Computed values

Task: estimate the r²SCAN result for an O atom (bonded to 2 Ga and 1 Zn; 2.81 Å from the defect) at interstitial H (charge -1; as a hydroxyl; nearest metals Zn at 2.5 Å, Zn at 2.6 Å, Zn at 2.7 Å, Zn at 3.0 Å and Zn at 3.0 Å) in a-Ga-Zn-O (cation ratio Ga:Zn = 1:5) (remark: such values missed their lab check; a learned potential made the glass; it may ionize in a larger cell; metals trap two of the electrons, and in HSE06 such forms are almost never as stable as charge +1).
Answer: ¹⁷O QCC (C_Q) 5.47 MHz and asymmetry parameter of the nuclear quadrupole interaction 0.61

Q: What does r2SCAN-D4/SMD//B3LYP-D4 give for Si–O bond cleavage in Si(OSiH₃)₃-OSiH₃ (a cluster model of SiO₂) by H₃PO₄ in aqueous solution (3 added explicit waters, c(etchant) = 1 mol/L, along the associative path) (remark: this method missed its lab check)?
A: The relative Gibbs energy of the pre-reactive complex (25 °C, separated reactants as zero) is 29.4 kJ mol⁻¹, the G(first intermediate, adduct) − G(separated reactants) at 25 °C is 63.0 kJ mol⁻¹, the relative Gibbs energy of TS2 (hydrogen transfer, 25 °C, separated reactants as zero) is 70.2 kJ mol⁻¹, the Gibbs energy ΔG of the 2nd intermediate (addition complex) relative to the infinitely separated reactants at 25 °C is 73.9 kJ mol⁻¹ and the Gibbs free energy change from the separated reactants to the product complex at 25 °C is 33.5 kJ mol⁻¹.

Task: estimate the ωB97M-V/C-PCM//B3LYP-D4 result for the breaking of the In-P bond in a cluster model of InP, InCl₂(H₂O)-PH₂, on reaction with OH⁻ in the aqueous phase (3 extra explicit H2O, [etchant] = 1 M, hydrolysis pathway) (remark: this method missed its lab check; includes the metal's uptake of water; the metal may hold too few waters).
Answer: relative Gibbs energy of the pre-reactive complex (25 °C, separated reactants as zero) -57.9 kJ mol⁻¹, Gibbs energy of the first transition state relative to the separated reactants (3 H transfers, 25 °C) 39.4 kJ/mol, free energy of the intermediate with respect to the isolated reactants at 25 °C (bond unbroken, no new group on the metal center except water) -29.6 kJ mol⁻¹, ΔG_TS2 relative to the free reactants (In-P breaking, T = 25 °C) -24.6 kJ mol⁻¹ and Gibbs free energy change from the separated reactants to the product complex at 25 °C -27.0 kJ mol⁻¹

Task: estimate the HSE06 result for a-GaZnO_x (Ga:Zn = 1:1) (remark: a learned potential made the glass).
Answer: Ga contribution to the VBM 2 %, Zn contribution to the VBM 17 % and O contribution to the VBM 81 %

Q: What does ωB97X-D3(BJ) give for gaseous ScH(N(CH3)2)2?
A: The dipole moment μ is 1.93 D.

Q: What does rev-vdW-DF2 give for the band of the Si-O stretch of OH bonded to Si (mixed with the bend of OH bonded to Si; motion of the slab's own bonds; the higher in wavenumber of 2 such; one mode per cell) at the reacting site after the step O-H* + HfCl4 → O-HfCl3* + HCl on amorphous SiO₂ surface with 4.1 OH groups per nm² (slab model with a cell area of 1.5 nm²) (remark: such values missed their lab check in r2SCAN+rVV10; one small patch, and a learned potential made the glass; the product may have lower forms)?
A: The harmonic frequency is 1046 1/cm.

Task: estimate the LDA result for (In, F) co-substituted perovskite SrTiO₃ (1 In on Ti sites and 1 F on O sites per 4 formula units) (most stable configuration found, fully relaxed, P1 symmetry, pseudocubic a ≤ b ≤ c, clamped single-domain values at 0 K) (remark: the same calculation in r2SCAN+rVV10 missed its lab check; the cell is polar, so this may be a frozen ferroelectric's response; omits the quantum motion that keeps real SrTiO3 non-polar).
Answer: lowest principal static dielectric constant 56.6, middle eigenvalue of the static dielectric tensor 68.2 and maximum static dielectric eigenvalue ε_max 91.3

Q: What does r²SCAN give for Ge at the Σ9 (114)[1-10] symmetric tilt grain boundary in bcc Mo (substituting on the most compressed Mo site, one solute atom per 0.84 nm²) (remark: this method missed its lab check)?
A: The E_seg vs. substitutional solute in bulk Mo (E_seg < 0: segregation favored) is -1.18 eV.

Q: What does rev-vdW-DF2 give for an ordered monolayer of the amine C18H39N (R-NH2 → RNH2*, R = octadecyl) on bare anatase TiO2(101) (remark: this kind of calculation missed its lab check)?
A: The grafting density giving the lowest per-molecule energy (of 2.58, 3.45 and 5.17) is 2.58 molecules/nm².

Q: What does r²SCAN give for a Zn atom (bonded to 4 O; to 3 O without the defect; 3.30 Å from the defect) at an O vacancy (charge +2; the missing O was bonded to 2 Ga and 1 Zn; nearest metals Ga at 1.7 Å, Zn at 1.9 Å, Ga at 1.9 Å, Zn at 3.3 Å and In at 3.3 Å) in amorphous In-Ga-Zn oxide (In:Ga:Zn = 1:1:2) (remark: such values missed their lab check; a learned potential made the glass; the structure isn't a minimum in HSE06; includes a lasting rearrangement of the glass)?
A: The ⁶⁷Zn quadrupolar coupling constant C_Q is 11.1 MHz and the asymmetry parameter of the nuclear quadrupole interaction is 0.38.

Q: What does r2SCAN+rVV10//rev-vdW-DF2 give for PtI2 adsorbed on Si-terminated PtSi(011) (axes b < a < c) (remark: the same calculation in rev-vdW-DF2 missed its lab check)?
A: The adsorbate binding energy (negative = attractive) is -5.01 eV and the formation energy relative to Pt(s), HI(g) and H₂(g) is -3.13 eV.

Task: estimate the ωB97M-V//r2SCAN+rVV10 with a CCSD(T) cluster correction result for the reaction SiH2(g) + H* → SiH3* (insertion in a surface bond) at a surface C atom on hydrogen-terminated 4H-SiC(0001̄) surface (0.98 nm² simulation cell) (remark: not checked against measurements).
Answer: barrier height referenced to the adsorbed state 0.60 eV and activation energy of the reverse reaction 3.10 eV

Q: What does ωB97X-D3(BJ) give for the transition state of the gas-phase ligand exchange MoO2Cl2 + Si2H6 → MoH(O)2Cl + SiH3SiH2Cl (singlet path)?
A: The r(Mo–Cl) for the bond being broken is 2.50 Å, the MBO of the breaking Mo–Cl bond is 0.56, the r(Si–H) for the bond being broken is 1.74 Å, the MBO of the breaking Si–H bond is 0.38, the Mo···H separation in the nascent bond is 1.77 Å and the Mayer bond order of the forming Mo-H bond is 0.52.

Q: What does CCSD(T)//ωB97X-D3(BJ) give for the gas-phase dissociative electron attachment e⁻ + BH2(NMe2) → BH2⁻ + NMe2 (remark: not checked against measurements; a ground state's spin is unsure)?
A: The E_th (thermochemical, 0 K) is 5.42 eV.

Task: estimate the r2SCAN molecular dynamics result for the recoil ejection of SiCl from the surface of Cl-Si(100)(2×1) with one Si-Cl bond on each dimer atom (individual trajectory after a 9.525 eV surface-normal kick toward the vacuum on SiCl as a whole, linked to the slab by 3 Si–Si bonds, its Si located 1.94 Å below the uppermost atom, 1.18 nm² cell at 0 K).
Answer: mag. moment on the SiCl (atomic spheres, 9.72 fs) 0.00 μB, mag. moment on the SiCl (atomic spheres, 20.2 fs) 0.00 μB, mag. moment on the SiCl (atomic spheres, 33.86 fs) 0.00 μB, mag. moment on the SiCl (atomic spheres, 50.64 fs) 0.00 μB, mag. moment on the SiCl (atomic spheres, 69.3 fs) 0.00 μB and mag. moment on the SiCl (atomic spheres, 91.64 fs) 0.00 μB

Task: estimate the LAK on r2SCAN geometries result for a Ga atom (bonded to 4 O; 3.90 Å from the defect) at an O vacancy holding one H (charge -1; as H on metal; the missing O was bonded to 2 In and 2 Ga; nearest metals In at 2.0 Å, In at 2.3 Å, Ga at 2.3 Å, Ga at 2.3 Å and In at 2.9 Å) in In-Ga-Zn oxide (amorphous, 3:2:1 metal atomic ratio) (remark: such values missed their lab check; a learned potential made the glass; it may ionize in a larger cell; metals trap two of the electrons, and in HSE06 such forms are almost never as stable as charge +1; the sign means little, as η is near 1).
Answer: ⁷¹Ga QCC (C_Q) -16.1 MHz

Q: What does PBE0-D3(BJ) give for gaseous HfCp2(OtBu)2?
A: The electric dipole moment is 0.29 D, the HOMO level is -6.07 eV, the calculated HOMO-LUMO energy gap is 5.79 eV, the ZPE is 1101.0 kJ mol⁻¹, the entropy at 298 K and standard pressure is 687 J/(mol K) and the harmonic frequency of the strongest IR band is 1233 1/cm.

Task: estimate the LDA result for the 4-formula-unit perovskite SrTiO₃ cell containing 2 Na in place of Sr and 1 vacant O site (most stable configuration found, fully relaxed cell, monoclinic Cm, pseudocubic a ≤ b ≤ c, monodomain, constant strain, T = 0 K) (remark: the same calculation in r2SCAN+rVV10 missed its lab check; omits the quantum motion that keeps real SrTiO3 non-polar).
Answer: lowest principal static dielectric constant 22.8, middle eigenvalue of the static dielectric tensor 23.2 and maximum static dielectric eigenvalue ε_max 38.8

Task: estimate the PBEsol + defect scattering theory result for interstitial S in Nb in Im-3m.
Answer: residual resistivity increase per at.% of defects, dilute limit 7.31 μΩ cm per at.%

Q: What does r2SCAN+rVV10 give for NaCl-type GaN with In substituting 33.3% of the cations (fully relaxed, single Ga₃₂In₁₆N₄₈ SQS)?
A: The Q_Bader(Ga), mean is 1.68 e, the Q_Bader(In), mean is 1.68 e and the Q_Bader(N), mean is -1.68 e.

Q: What does optB88-vdW//rev-vdW-DF2 give for MoI₃ adsorbed on the Mo/N-terminated (001) surface of β-Mo₂N (remark: the same calculation in rev-vdW-DF2 missed its lab check; some starts fell apart, so it may be short-lived)?
A: The adsorbate binding energy (negative = attractive) is -5.63 eV and the formation energy relative to Mo(s), HI(g) and H₂(g) is -5.04 eV.

Task: estimate the vdW-DF2 result for Hf(OMe)4 adsorbed on bare Co(0001) (molecular adsorption, coverage 0.68 nm⁻²).
Answer: minimum Hf-Co distance between adsorbate Hf and surface Co 2.68 Å

Task: estimate the r2SCAN+rVV10 result for NaCl-type GaN with Dy substituting 25% of the cations (fully relaxed, single Ga₃₆Dy₁₂N₄₈ SQS).
Answer: Q_Bader(Ga), mean 1.63 e, Q_Bader(Dy), mean 1.95 e and Q_Bader(N), mean -1.71 e

Task: estimate the PW6B95-D3(BJ)//ωB97X-D3(BJ) result for the pre-reactive complex in the gas-phase insertion reaction of In(CH₃)₃ with SiH₂ to give In(SiH₂CH₃)(CH₃)₂ (multiplicity: singlet) (remark: not checked against measurements).
Answer: H_rel (298 K, separated reactants as zero) -38.8 kJ mol⁻¹